Computed values

Cs2ThBrCl4I (I4mm) was studied in MACE-MPA-0 (machine-learned potential) (remark: doubtful: the cell and its end members may not have kept one structure), where its enthalpy of mixing ΔH_mix from the I4mm end members Cs2ThBr5I and Cs2ThCl5I equals -0.754 meV atom⁻¹.